Calculated properties

Formula, Symmetry, Case, Theory, Result, measured
Sr₁₀MgRu₄O₂₀ (strontium magnesium ruthenium oxide), "I4/m, No. 87", 600 K, r2SCAN, phonon frequency at 50% of cumulative κ_lat (grain size 100 nm) 67 cm^-1; phonon frequency at 90% of cumulative κ_lat (grain size 100 nm) 374 cm^-1, -
Rh2Al9, P21/c, at 300 K, r2SCAN, phonon frequency at 50% of cumulative κ_lat (grain size 100 nm) 74 cm^-1; phonon frequency at 90% of cumulative κ_lat (grain size 100 nm) 166 cm^-1, -
hexagonal La₂O₃, -, 300 K, r2SCAN, median mean free path of heat carriers 12 nm; median heat-carrier speed 3.0 km s⁻¹; median τph (heat carriers) 4.3 ps, -
SnGeO4, Cmmm, holes, r2SCAN+SOC, largest ratio of power factor to scattering time at 300 K 4.8 ×10¹⁰ W/(m K² s); largest ratio of power factor to scattering time at 600 K 13 ×10¹⁰ W/(m K² s); largest ratio of power factor to scattering time at 900 K 23 ×10¹⁰ W/(m K² s), -
La₃Y₁₃O₂₄ (lanthanum yttrium oxide), "C2, No. 5", -, r2SCAN, energy above the ground-state hull 17 meV atom⁻¹; cohesion energy 7.16 eV per atom; mass density 5.22 g/cm³, -
CsCl-type LaZn, Pm-3m, -, r2SCAN, pressure shift rate of the highest-frequency vibrational mode 4.7 cm-1/GPa; Gruneisen parameter of the highest phonon mode 2.00; minimum mode Grüneisen parameter γ_min (ω ≥ 50 cm-1) 2.0; K0 49 GPa, -
Mg₄TeSe₂S, "P4̄m2, No. 115", p-type conduction, HSE06+SOC, "Seebeck coefficient (1e+18 cm⁻³ doping, 600 K) 712 uV/K; Seebeck coefficient (1e+19 cm⁻³ doping, 600 K) 513 uV/K; Seebeck coefficient (1e+20 cm⁻³ doping, 600 K) 315 uV/K; Seebeck coefficient (1e+21 cm⁻³ doping, 600 K) 115 uV/K", -
B2 ScPt, -, -, r2SCAN, Sc RMS displacement per axis at 298 K 0.092 Å; Pt RMS displacement per axis at 298 K 0.148 Å, -
NaCaSiO₃(OH), "P2₁, No. 4", -, r2SCAN, piezoelectric stress coefficient e33 maximized over crystal orientation 0.14 C/m2; longitudinal piezoelectric d constant maximised over direction 1.0 pC/N; maximum shear piezoelectric coefficient d 1.7 pC/N; hydrostatic piezoelectric strain coefficient (magnitude) 0.8 pC/N; highest longitudinal piezoelectric coefficient g 11.9 mV m/N; maximum piezoelectric coupling k² for the thickness mode 0.1 %, -
thortveitite-type In2Ge2O7, C2/m, holes, r2SCAN+SOC, largest ratio of power factor to scattering time at 300 K 14 ×10¹⁰ W/(m K² s); largest ratio of power factor to scattering time at 600 K 23 ×10¹⁰ W/(m K² s); largest ratio of power factor to scattering time at 900 K 26 ×10¹⁰ W/(m K² s), -
BaZnV₂O₇ (barium zinc vanadium oxide), "P2₁/c, No. 14", -, r2SCAN, rms vibrational amplitude of Ba in the a direction at 298 K 0.136 Å; u_rms(Ba) along b at 298 K 0.095 Å; r.m.s. amplitude of thermal vibration of Ba along the c-axis at T = 298 K 0.110 Å; rms vibrational amplitude of Zn in the a direction at 298 K 0.103 Å; u_rms(Zn) along b at 298 K 0.112 Å; r.m.s. amplitude of thermal vibration of Zn along the c-axis at T = 298 K 0.105 Å, -
NpOI, "P4/nmm, No. 129", -, r2SCAN+rVV10, magnetization M 0.00 Bohr magnetons per atom, -
Sr₃MoO₆ (strontium molybdenum oxide), "R3̄, No. 148", 600 K, r2SCAN, frequency below which phonons contribute 50% of κL 47 cm^-1; frequency below which phonons contribute 90% of κL 128 cm^-1, -
wilhelmkleinite (ZnFe₂(AsO₄)₂(OH)₂), -, -, r2SCAN+U and HSE06, high-frequency relative permittivity 3.61; ionic contribution to the dielectric constant 6.60; refractive index n 1.90; Δn 0.037; below-gap reflectance 0.096; αe 20.9 Å³ per formula unit, "ZnFe2(AsO4)2(OH)2 (phase not stated): refractive index = 1.94 (at 589 nm, only one index listed)"
Y₂MgCoO₆ (yttrium magnesium cobalt oxide), "P2₁/c, No. 14", -, r2SCAN+U and HSE06, largest ωLO among the polar modes 716 cm^-1, -
Mg₂SiO₄, "Cmc2₁, No. 36", 300 K, r2SCAN, median group speed of heat-carrying modes in the direction of best heat conduction 4.0 km s⁻¹; median heat-carrier lifetime in the most thermally conductive direction 1.4 ps, -